{"formula": "S diffusion along the Σ5 (001) twist grain boundary in fcc Cu", "xc": "r²SCAN", "remark": "this method missed its lab check; may depend on the cell's width", "migration energy of the S–vacancy pair on Cu sites along [310] [eV]": 0.65, "S interstitial(cy) migration barrier along [310] [eV]": 0.48, "S interstitial(cy) migration barrier along [-130] [eV]": 0.48}